At the r2SCAN level, ZrO₂:(La,Nb) in the polar Pca2₁ phase, on 3.12% and 3.12% of cation sites respectively (stress-free, one quasi-random Zr30LaNbO64 cell, lowest unconstrained path found for polarization reversal in 32 formula units) (remark: not checked against measurements) shows an energy barrier for polarization reversal of 29.2 meV per formula unit.
According to PBE0-D3(BJ)//ωB97X-D3(BJ), the gas-phase dissociative electron attachment e⁻ + RuMeF → RuF + CH3⁻ (remark: not checked against measurements) has a thermodynamic energy threshold E_thr at 0 K of 2.60 eV.
At the r2SCAN level, H_O in a stack of (010)-oriented m-HfO₂ between (001)-oriented TiN electrodes with an O excess of 7.5 nm⁻² (2.0 Å from the electrode's outer plane at interface 1, at a site bonded to 1 Hf + 1 Ti, 9.4×10¹³ per cm²) (remark: one site in one model; the defect moves or rebonds away from this site) shows a defect-to-electrode electron transfer (Bader charge analysis) of 1.56, a nearest-neighbour distance of the H atom (H–O) of 1.01 Å and a net Bader charge of the H atom of 0.64 e.
At the r2SCAN level, charge-compensated Mo-doped polar orthorhombic HfO₂ (Pca2_1) with Mo on 12.5% and vacancies on 6.25% of the cation sites (stress-free, one quasi-random Hf26Mo4O64 cell) (remark: not checked against measurements; the cell is held, and may deform if free) shows a ⟨ε∞⟩ of 4.91.
At the r2SCAN level, an O atom (bonded to 3 Ga and 1 Zn; 2.92 Å from the defect) at an O vacancy (charge 0; the missing O was bonded to 1 In and 2 Ga; nearest metals Ga at 1.3 Å, Ga at 1.7 Å, In at 2.5 Å, Ga at 3.1 Å and Ga at 3.4 Å) in amorphous 1:4:1 indium-gallium-zinc oxide (remark: not checked against measurements; a learned potential made the glass; with the core hole its sign may differ) shows an initial-state ΔBE(O 1s) vs. the O mean in the defect-free film of 0.50 eV and an initial-state oxygen 1s core-electron binding energy minus that of the same atom without the defect of 0.10 eV.
According to LAK, cubic Laves phase ZrNi₂ (r2SCAN structure) (remark: the lattice has imaginary phonons at 295 K in one or more functionals) has a ballistic-limit conductance per cross-sectional area, current crossing the (001) plane of 0.581 ×10¹⁵ S/m², a ballistic-limit conductance per cross-sectional area, current crossing the (110) plane of 0.618 ×10¹⁵ S/m² and a ballistic-limit conductance per cross-sectional area, current crossing the (111) plane of 0.632 ×10¹⁵ S/m².
At the RPBE on rescaled rev-vdW-DF2 geometries level, Ge-substituted NiSi₂(111) (Si-terminated, one Si → Ge, site depth 1.4 Å) (remark: the same calculation in rev-vdW-DF2 missed its lab check on pure metals) shows a substitution energy E_sub (Ge on the Si site, elemental solid reference states) of 0.58 eV and a ΔE_seg (this site minus the equivalent site at 4.6 Å depth) of 0.13 eV.
At the HSE06 on r2SCAN geometries level, the F-43m GaAs host with sulfur incorporated at 3.7% of the arsenic lattice positions (8.1×10²⁰ cm⁻³) (periodic array of neutral dopants, at the undoped r2SCAN lattice, no spin-orbit coupling) (remark: not checked against measurements) shows a CBM-referenced L-valley energy of the dopant-free host of 0.405 eV and a L-valley energy relative to the conduction band edge (doped minus undoped) of 0.142 eV.
According to HSE06, (Na, B)-codoped w-ZnO with Na on 4.17% and B on 4.17% of cation sites (stress-free, one quasi-random Zn44Na2B2O48 cell) (remark: not checked against measurements) has an electromechanical coupling coefficient k_t² of 6.4 %.
According to transition-state theory on r2SCAN+rVV10, the reaction Ta(NMe2)5 → C10H29N5Ta* + H* (by C-H scission; Ta(NMe2)5 = pentakis(dimethylamido)tantalum) at a full inhibitor layer of bis(dimethylamino)dimethylsilane (bound by SiMe2(NMe2)2 → SiC6H17N2* + ½ H2; 1.9 per nm²) on clean Ru(0001) (1.57 nm² cell, gas at 10 Pa) (remark: not checked against measurements; a product has no bond to the surface, and might desorb; an unconfirmed saddle; the inhibitors move aside, over an unknown barrier; with estimated vibrations) has a log10 of the back-reaction rate constant in s⁻¹ at 250 °C of 5.8.
At the PBEsol ΔSCF on r2SCAN+rVV10 geometries level, a surface Ru atom (bonded to H, 6 Al and 4 Ru, and to Al of the adsorbate; 0.1 Å above the adsorbate-free surface's top heavy atom; one of 2 alike) beside intact adsorbed AlH3(NMe3) on clean (110) surface of RuAl (coverage 1.00 per nm²) (remark: its lab check passed, but had no case like this; partly dissociated, with a bond stretched by over 18%) shows a Ru 3d5/2 core-level shift with respect to the substrate line of 0.26 eV.
At the B3LYP-D4/C-PCM with no outer waters level, [Ga(HO₂)(H₂O)₅]2+ (solvent: water) (octahedral, singlet, ligand bound by 1 O, protonated at O; ligand, in any protonation state: peroxide) shows a largest harmonic wavenumber of 3791 cm-1.